DFT results

Task: estimate the r2SCAN+rVV10 result for a short-circuited metal-insulator-metal stack (metal: Ta(110), insulator: wurtzite ZnO(0001)) (8 cation planes thick, bcc Ta strained to fit the film, single domain, planes counted from the interface that the polarization points away from) (remark: not checked against measurements; an electrode reconstructed; an interface reacted).
Answer: out-of-plane polar cation-anion offset in cation plane 7 0.67 Å and out-of-plane polar cation-anion offset in cation plane 8 -1.35 Å

Task: estimate the r2SCAN+rVV10 result for a wurtzite-type Al0.67Sc0.33N(0001) capacitor with Ti-terminated TiN(111) electrodes at zero bias (8 cation planes thick, ordered alloy with zigzag chains of the rarer cation, rock-salt TiN strained to fit the film, single domain, with Al in place of the metal of the electrode's first plane at its top interface, polarized away from the top interface, planes counted from the interface that the polarization points away from) (remark: not checked against measurements; the electrode is strained by up to 5.6%; an interface reacted).
Answer: out-of-plane polar cation-anion offset in cation plane 7 0.52 Å and out-of-plane polar cation-anion offset in cation plane 8 0.56 Å

Task: estimate the r2SCAN+rVV10 result for a (001)-oriented ferroelectric KNbO3 film (P4mm) sandwiched between short-circuited VN(001) electrodes (16 cation planes thick, ending in NbO2 below and KO above, rock-salt VN strained to fit the film, started as one domain, polarized away from the top interface, planes counted from the interface that the polarization points away from) (remark: not checked against measurements).
Answer: out-of-plane polar cation-anion offset in cation plane 7 0.11 Å, out-of-plane polar cation-anion offset in cation plane 8 0.16 Å, out-of-plane polar cation-anion offset in cation plane 9 0.10 Å, out-of-plane polar cation-anion offset in cation plane 10 0.15 Å, out-of-plane polar cation-anion offset in cation plane 11 0.09 Å and out-of-plane polar cation-anion offset in cation plane 12 0.13 Å

Task: estimate the r2SCAN+rVV10 result for a shorted capacitor of wurtzite Al0.67Sc0.33N (0001) between Pt(111) electrodes (8 cation planes thick, ordered alloy with zigzag chains of the rarer cation, fcc Pt strained to fit the film, abrupt single-domain model, with Ga in place of all the outermost cations at its top interface, polarized away from the top interface, planes counted from the interface that the polarization points away from) (remark: not checked against measurements).
Answer: out-of-plane polar cation-anion offset in cation plane 7 0.52 Å and out-of-plane polar cation-anion offset in cation plane 8 0.57 Å

Q: What does r2SCAN+rVV10 give for a short-circuited metal-insulator-metal stack (metal: Mo(110), insulator: wurtzite Al0.67Sc0.33N(0001)) (8 cation planes thick, ordered alloy with zigzag chains of the rarer cation, bcc Mo strained to fit the film, abrupt single-domain model, polarized from bottom to top, with one N vacancy in the outermost layer at the bottom interface, one per 83 Å², neutral cell, planes counted from the interface that the polarization points away from) (remark: not checked against measurements)?
A: The out-of-plane polar cation-anion offset in cation plane 7 is 0.52 Å and the out-of-plane polar cation-anion offset in cation plane 8 is 0.55 Å.

Task: estimate the r2SCAN+rVV10 result for a wurtzite-type AlN(0001) capacitor with Ti-terminated TiN(111) electrodes at zero bias (8 cation planes thick, rock-salt TiN strained to fit the film, abrupt single-domain model, with 1/3 N added for each outermost cation at its top interface, polarized toward the top interface, planes counted from the interface that the polarization points away from) (remark: not checked against measurements).
Answer: out-of-plane polar cation-anion offset in cation plane 7 0.60 Å and out-of-plane polar cation-anion offset in cation plane 8 0.62 Å

Task: estimate the r2SCAN+rVV10 result for a shorted capacitor of wurtzite AlN (0001) between Nb(111) electrodes (8 cation planes thick, bcc Nb strained to fit the film, abrupt single-domain model, planes counted from the interface that the polarization points away from) (remark: not checked against measurements; an electrode reconstructed).
Answer: out-of-plane polar cation-anion offset in cation plane 7 0.59 Å and out-of-plane polar cation-anion offset in cation plane 8 0.63 Å